According to r2SCAN, CeThO₄ (space group P4/nmm) has a heat of formation of -3.95 eV atom⁻¹.